hydroxylated α-Al₂O₃(0001) surface with 15.3 bridging OH groups per nm², surface Al atom (bonded to 5 O; 1.4 Å below the adsorbate-free surface's top heavy atom) beside intact adsorbed MoOCl4, adsorbate coverage of 0.73 per nm² | PBEsol ΔSCF on r²SCAN+rVV10 geometries (remark: its lab check passed, but had no case like this; a bond of the surface opens) | core-level Al 2p3/2 binding-energy shift (relative to the substrate's own line): 0.43 eV